DFT results

[r2SCAN] NaGeCl3 in R3c: lowest zone-center optical phonon frequency (negative if imaginary) = 36.09 cm^-1, mean electronic dielectric constant ε_∞ = 2.712, zero-frequency electronic refractive index (directional average) = 1.647, extraordinary minus ordinary refractive index = -0.029
[HSE03] fluorite-type CoSi2 in Fm-3m, +4.5% shear strain between [110] and [001]: lowest zone-center optical phonon frequency (negative if imaginary) = 325.0 cm^-1